Task: estimate the r²SCAN result for an In atom (with a share of the trapped electrons; neighbours O at 2.17, 2.22, 2.23 and 2.27 Å; nearest metal Ga at 2.73 Å; 1.53 Å from the defect) at an O vacancy (charge 0; the missing O was bonded to 2 In and 1 Ga; nearest metals In at 1.5 Å, Ga at 1.7 Å, In at 2.5 Å, Zn at 3.2 Å and In at 3.5 Å) in low-density a-InGaZnO4 model with ρ = 5.53 g·cm⁻³ (remark: such values missed their lab check, which had only other elements; a learned potential made the glass).
Answer: C_Q(¹¹⁵In) -158 MHz and electric-field-gradient (EFG) asymmetry η 0.50